PBEsol run on Hf2GeSiO8 (C2), neutral O vacancy (next to 1 Ge), 24-atom cell finished: computed largest gap near EF = 3.192 eV, computed electronic gap between occupied and empty levels = 3.192 eV
HSE06@PBE run on GaAl2AsSb2 (Cm, #8), neutral antisite antimony on the arsenic sublattice, 30 atoms per supercell finished: computed largest gap near EF = 1.159 eV, computed electronic gap between occupied and empty levels = 1.159 eV